MoF5 on the (110) surface of molybdenum precovered with 10.7 CO species per nm², surface cell area 1.12 nm² by rev-vdW-DF2 => net Bader charge on the adsorbate -0.25 e, work function change on adsorption -0.06 eV, highest harmonic wavenumber of the adsorbate 691 cm-1
monoclinic hafnium(IV) oxide (space group #14), tungsten at an interstitial site, spin magnetic moments of 1 and 0 μB in charge states +5 and +4, respectively by r²SCAN (remark: the spin is unsure; an unsure charge correction; such barriers missed their lab check, and real ones can be far lower) => classical capture barrier from the configuration-coordinate curves (electron capture at charge +5) 2.21 eV, Marcus capture barrier (electron capture at charge +5) 2.11 eV
amorphous Si3N4 with 4.3 NH2 and 4.3 NH per nm², band of the antisymmetric N-H stretch of weakly hydrogen-bonded NH2 bonded to Si (mixed with the symmetric N-H stretch of hydrogen-bonded NH2 bonded to Si; one mode per cell) at the reacting site before the step N-H* + HfCl4 → N-HfCl3* + HCl, 1.2 nm² cell by r2SCAN+rVV10 (remark: such values missed their lab check in r2SCAN+rVV10; one small patch, and a learned potential made the glass) => harmonic wavenumber 3517 cm-1
SiO2 (silicon(IV) oxide) (space group #92), low-cristobalite structure, sheared along [100] on the (011) plane, other five stress components relaxed by RPBE (remark: the same calculation in r2SCAN missed its lab check; in r2SCAN an instability sets in before the peak; the crystal gives way abruptly) => ideal shear strength (first peak of the true stress) 13.8 GPa
hydrolysis of the Ge–Si bond in the SiGe cluster model GeH2F-SiH3 by H2O in aqueous solution, extra explicit H2O: 3, medium: pure water, path: associative, not the lowest found by r2SCAN-D4/SMD//B3LYP-D4 (remark: this method missed its lab check; rough, as a constrained structure stands in for a saddle; ωB97M-V's barriers for Ge and SiGe are far above those from measured etch rates) => Gibbs energy barrier at 25 °C (largest rise from the reactants or any minimum reached first) 153.9 kJ/mol
Mn diffusion along the coincidence interface of Ru(0001) with β-Si3N4(0001), surface cell ratio 25:3, misorientation 30°, ε1 = 2.6% and ε2 = 2.6% in Si3N4 by RPBE (remark: the same calculation in r2SCAN missed its lab check; an idealized interface) => activation energy including any defect formation (along [2-1-10]) 2.93 eV, activation energy including any defect formation (along [01-10]) 2.93 eV, activation energy in the easiest direction minus the bulk's -1.71 eV, activation energy in the easiest direction minus the bulk's, plus the segregation energy -2.26 eV
parallel-plate capacitor of wurtzite-type AlN(0001) with both Pt(111) plates grounded, 8 cation planes thick, fcc Pt strained to fit the film, abrupt single-domain model, with 1/3 H added for each outermost cation at its top interface, polarized toward the top interface by PBEsol on r2SCAN+rVV10 geometries (remark: not checked against measurements; an electrode reconstructed; an electrode reconstructed in the reference capacitor) => shift of the top interface's electron barrier from the stoichiometric interface's -0.09 eV
gaseous In(allyl), name: (allyl)indium by binary-encounter-Bethe (BEB) theory on G0W0 levels//ωB97X-D3(BJ) (remark: not checked against measurements; a structure keeps a stray imaginary mode) => electron-impact ionization rate coefficient (Maxwellian electrons, kT = 2 eV) 1.1e-15 m³/s, electron-impact ionization rate coefficient (Maxwellian electrons, kT = 3 eV) 5.7e-15 m³/s, electron-impact ionization rate coefficient (Maxwellian electrons, kT = 5 eV) 2.7e-14 m³/s, electron-impact ionization rate coefficient (Maxwellian electrons, kT = 10 eV) 1.1e-13 m³/s
ordered Hf0.5Zr0.5O2 (space group #7), scandium-on-hafnium substitution complexed with a nitrogen-on-oxygen substitution, +2 charge state, polar o-phase, Hf and Zr ordered on alternate (001) planes, O site with O–Hf = 2.04–2.13 Å (×2) and O–Zr = 2.17 Å (×1) by r²SCAN => Bader charge of Zr (one atom 3.7 Å from the defect's centre) 2.68 e, Bader charge of O (one atom 4.8 Å from the defect's centre) -1.32 e, Bader charge of O (one atom 5.0 Å from the defect's centre) -1.33 e
amorphous In-Ga-Zn oxide (In:Ga:Zn = 1:2:1), Ga atom (bonded to 5 O; to 4 O without the defect; 3.58 Å from the defect) at interstitial H (charge -1; as H on metal; nearest metals Ga at 1.6 Å, In at 2.1 Å, Zn at 2.9 Å, Zn at 3.4 Å and Zn at 3.4 Å) by LAK on r2SCAN geometries (remark: such values missed their lab check; a learned potential made the glass; usually not the lowest form at this charge; includes a lasting rearrangement of the glass; the sign means little, as η is near 1) => quadrupole coupling C_Q of ⁷¹Ga -16.2 MHz
amorphous Ga-Zn oxide (Ga:Zn = 1:1), O atom (of a hydroxyl; neighbours Ga at 1.86 Å (which has 4 O), Zn at 2.02 Å (4 O); H at 0.986 Å; 0.99 Å from the defect) at interstitial H (charge +1; as a hydroxyl; nearest metals Ga at 2.3 Å, Ga at 2.3 Å, Zn at 2.4 Å, Ga at 2.7 Å and Zn at 3.0 Å), 1 eV broadening, energy scale calibrated to ZnO's measured peak by r2SCAN with a full core hole (remark: such values missed their lab check; a learned potential made the glass; includes a lasting rearrangement of the glass) => onset of the O K-edge absorption (where the cross-section reaches 0.25 Mb) 533.80 eV, centroid of the O K-edge absorption (over 528 to 548 eV) 539.50 eV, peak energy of the O K-edge absorption (1st of 2 peaks) 536.9 eV, peak energy of the O K-edge absorption (2nd of 2 peaks) 538.8 eV
CdTe (cadmium(II) telluride) (space group #216), (001)[110] shear loading, all other σ_ij = 0 by r²SCAN => stiffness of the softest long-wavelength acoustic wave (at 31.5% shear strain) -0.1 GPa
Sn at the coincidence interface of Ir(111) with Ti-terminated TiN(111), one solute atom per 1.02 nm², matched at 16:13 surface cells, rotated by 13.9°, TiN strained by 0.8% and 0.8% by RPBE (remark: not checked against measurements; an idealized interface, with no sites tried inside the TiN) => segregation energy from a substitutional site in bulk Ir (negative if bound) (most stable site) -0.37 eV
gas-phase ligand exchange Ir(Me-amd)(CO)2 + AlH3 → IrH(CO)2 + AlH2(Me-amd), Me-amd: N,N'-dimethylacetamidinate by PW6B95-D3(BJ)//ωB97X-D3(BJ) (remark: not checked against measurements) => reaction enthalpy at 298 K -28.5 kJ/mol
Pd in place of one Si atom 3.1 Å below the Ni-terminated δ-Ni2Si(100) surface, axes b < a < c by BEEF-vdW on rescaled rev-vdW-DF2 geometries (remark: the same calculation in rev-vdW-DF2 missed its lab check on pure metals; the clean slab may be magnetic; a whole plane shifted sideways, so it may depend on the slab's size) => substitution energy (Pd taken from solid Pd, Si returned to solid Si) 2.14 eV
Si-H bond breaking by aqueous OH⁻ etchant on silicon (SiH(SiH3)F-H cluster model), with 3 extra explicit water molecules and 1 M etchant, via an associative route by ωB97M-V/C-PCM//B3LYP-D4 (remark: this method missed its lab check; the change with temperature is unreliable; another path, with a much lower barrier, may be taken instead; rough, as its top isn't a saddle) => log10 of the Eyring rate per bond in s⁻¹ (80 °C, 1 mol/L of etchant) 6.2
a-Ga2O3, Ga atom (neighbours O at 1.84, 1.84 and 1.94 Å; H at 1.54 Å; nearest metal Ga at 2.92 Å; 1.54 Å from the defect) at an O vacancy with one H 3.0 Å away (charge -1; as H on metal; the missing O was bonded to 3 Ga; the metals nearest to the vacant site are Ga at 1.5 Å, Ga at 1.8 Å, Ga at 2.3 Å, Ga at 3.2 Å and Ga at 3.5 Å) by HSE06 ΔSCF on r2SCAN geometries (remark: not checked against measurements; a learned potential made the glass; metals trap two of the electrons; without the cell's charged background, about 0.2 eV higher per unit of positive charge) => core-level Ga 2p binding-energy shift (relative to its element's mean in the defect-free film) -0.86 eV
adsorbate-free Si(100) with buckled Si-Si dimers in a p(2×2) arrangement, C atom (in C4H10N; bonded to 2 H, N and C; one of 2 alike) of reacted SiH2(NEt2)2 (split into C4H12NSi (on Si) and C4H10N (on Si)), at a coverage of 0.42/nm² by r2SCAN ΔSCF on r2SCAN+rVV10 geometries (remark: its lab check passed, but had no case like this; other products may be lower) => core-level C 1s binding energy (from the vacuum level of the adsorbate-free surface, calibrated to one measured line) 290.48 eV
gaseous TePhCl, name: chloro(phenyl)tellurium by ωB97M-V//ωB97X-D3(BJ) (remark: not checked against measurements) => vertical ionization energy 8.20 eV, adiabatic ionization energy 7.94 eV, vertical electron affinity 0.63 eV, adiabatic electron affinity 1.67 eV, anion vertical detachment energy 2.74 eV
the aqueous cleavage of the Ga-O bond of Ga(OH)2(H2O)-OZn(OH)(H2O)2 (a cluster model of an oxide of In, Ga, Zn or Sn, such as IGZO or ITO) by H3PO4, 3 further explicit waters, etchant at 1 mol/L, direct path with no adduct by ωB97M-V/SMD//B3LYP-D4 (remark: this method missed its lab check; includes the metal's uptake of water; the metal may hold too few waters; forms with a further bridge, which can be much lower, were left out) => Gibbs energy of the reactant complex relative to the separated reactants (25 °C) -59.5 kJ/mol, Gibbs energy of the transition state relative to the separated reactants (Ga-O forms, Ga-O breaks and H transfer, 25 °C) -20.0 kJ/mol, Gibbs energy of the product complex relative to the separated reactants (25 °C) -67.9 kJ/mol
Ge(100)-(2×1), with one H on each dimer atom, etch step (*Ge)2GeF2 + HF(g) + NH3(g) → (*Ge)GeF3 + *GeH + NH3(g) (HF breaking the Ge-Ge back bond, with NH3 as the proton's relay; once the site has reacted with 1 HF), 1.28 nm² cell by r2SCAN+rVV10 (remark: this method missed its lab check on barriers) => activation barrier (from the adsorbed state) 1.46 eV, transition-state energy (relative to the separated reactants) 0.21 eV, reverse barrier (from the adsorbed products) 0.66 eV
indium gallium oxide (amorphous, 1 In per 5 Ga), In atom (with a share of the trapped electrons; neighbours O at 2.12, 2.17, 2.29 and 2.48 Å; nearest metal Ga at 2.58 Å; 2.09 Å from the defect) at an O vacancy holding one H (charge -1; as H on metal; the missing O was bonded to 1 In and 2 Ga; nearest metals Ga at 1.8 Å, In at 2.1 Å, Ga at 2.1 Å, Ga at 3.4 Å and Ga at 3.6 Å) by r²SCAN (remark: such values missed their lab check, which had only other elements; a learned potential made the glass; metals trap two of the electrons, and in HSE06 such forms are almost never as stable as charge +1; the sign means little, as η is near 1) => quadrupole coupling C_Q of ¹¹⁵In -296 MHz, field-gradient asymmetry η 0.96
the aqueous cleavage of the Ge-Ge bond of Ge(OGeH3)3-GeH3 (a cluster model of germanium under its native oxide) by F⁻, 3 further explicit waters, etchant at 1 mol/L, associative path by r2SCAN-D4/SMD//B3LYP-D4 (remark: this method missed its lab check; the vibrations don't confirm a saddle) => Gibbs energy of the third transition state relative to the separated reactants (Ge-O forms, 25 °C) 129.5 kJ/mol
a single Al adatom on Ru(0001) under 1.5% of biaxial tension by RPBE (remark: not checked against measurements) => hopping diffusion barrier in the easiest direction 0.193 eV